First-principles data

According to hybrid DFT (HSE06), LaBN2 [R-3m] (ε_biax = -0.75% in the (10-10) plane) has a calculated min. direct gap of 4.250 eV. At the DFT (r2SCAN) level, Ba2Cu2Cd2S5 [C2/m] (+2% axial strain along [001] at fixed cross-section) shows a lowest ω_opt(Γ) (< 0 if imaginary) of 39.69 cm^-1, a relative permittivity ε_r (electronic contribution, averaged over directions) of 6.135 and a mean long-wavelength refractive index of 2.477. At the DFT-PBEsol level, YCo4Ga [F-43m] shows a lowest ω_opt(Γ) (< 0 if imaginary) of 109.6 cm^-1. At the r2SCAN+D3(BJ) level, Hf2NbSe2Te4 [P3m1] (+1.5% uniaxial strain along [11-20]) shows a near-Fermi-level density of states (DOS, window half-width ≈ 0.2 eV) of 0.373 states/eV per atom, an energy relative to the unstrained structure of 1.507 meV atom⁻¹ and a tension-positive uniaxial stress of 1.243 GPa. According to hybrid DFT (HSE06), Li3HF2 [Immm] has an average electron effective mass of 0.82 mₑ. At the rVV10 level, Nb4S5Se3 [P3m1] shows a mean atomic volume of 21.2 Å^3/atom. According to rev-vdW-DF2, IrRuGe [P-62m] has a formation energy of 0.15 eV atom⁻¹. At the DFT-PBEsol level, Mo2IrRh [Cmmm] shows a bulk resistivity at room temperature of 6.6 uOhm cm. At the GFN1-xTB (tight binding) level, InAl3P2As2 [P-4m2] (+2% axial strain in the [110] direction) shows an energy relative to the unstrained structure of 1.398 meV atom⁻¹ and a tension-positive uniaxial stress of 1.033 GPa. At the AM05 level, Cd2ZnTe3 [P3m1] (+1% biaxial strain in the (0001) plane) shows an energy relative to the unstrained structure of 1.462 meV atom⁻¹ and an average in-plane stress (tensile positive) of 0.737 GPa. At the DFT (r2SCAN) level, fluorite-type cobalt disilicide shows a near-Fermi-level density of states (DOS, window half-width ≈ 0.2 eV) of 0.325 states/eV per atom, a Fermi velocity averaged over the Fermi surface of 7.856 10⁵ m/s, a direction-averaged ω_p of 6.552 eV and a directionally averaged resistivity–mean free path product of 9.338 10⁻¹⁶ Ω m². As measured, it has a plasma energy of 5.8 eV (optical). According to DFT-PBEsol, SrLa2Hg3 [P4/mmm] ([100], [001] shear strain component = +4.5%) has a lowest ω_opt(Γ) (< 0 if imaginary) of 38.15 cm^-1.